First-principles data

With DFT (PBEsol), we obtain for the point defect Be_B in cubic boron arsenide (q = -1) an on-site force constant of Be (in any direction) of 13.8 eV/Å².
Calculations on the point defect Be_In in indium(III) arsenide (InAs) (q = -1) with DFT (PBEsol) (remark: the host's gap nearly or wholly closes in this functional) yield an on-site force constant of Be (in any direction) of 5.7 eV/Å².
With HSE06 hybrid DFT, we obtain for the point defect Be_Zn in zinc(II) selenide (ZnSe) (charge state q = 0) (remark: a lower structure may have been missed; this charge state may not be the stable one) an on-site force constant of Be (in any direction) of 6.2 eV/Å².